## Sr3CaZn2 [P4/mmm], (110) surface, 10.9 Å film
HSE12s results
density of states N(E) averaged over approximately E_F ± 0.2 eV: 0.849 states/eV per atom

## TaRu3Si2 [P4/mmm]
GGA-PBEsol results
density of states N(E) averaged over approximately E_F ± 0.2 eV: 0.516 states/eV per atom
shear modulus (VRH average): 104.5 GPa
E_VRH: 278.4 GPa
elastic stiffness coefficient c11: 469.5 GPa
elastic stiffness coefficient c12: 154.9 GPa
elastic stiffness coefficient c13: 206.4 GPa

## LaNi2Ga [R-3m], (10-10) surface, 12.0 Å film
HSEsol results
density of states N(E) averaged over approximately E_F ± 0.2 eV: 0.530 states/eV per atom

## TiTaSn(001) surface [I4/mmm], film thickness 7.3 Å
r²SCAN results
density of states N(E) averaged over approximately E_F ± 0.2 eV: 0.694 states/eV per atom